DFT results

formula & space group & case & method & remark & formation energy [eV] \\
\hline
CaB6 & Pm-3m & neutral B vacancy, 56-atom cell, B-rich & PBEsol & - & 4.44 \\
ordered Sc$_{0.875}$Al$_{0.125}$N & Cmmm & neutral $\mathrm{Al_{Sc}}$ (site 3 of 3), 32-atom cell, from the pure elements & r²SCAN & doubtful: it includes the strain energy of another functional's geometry & 2.04 \\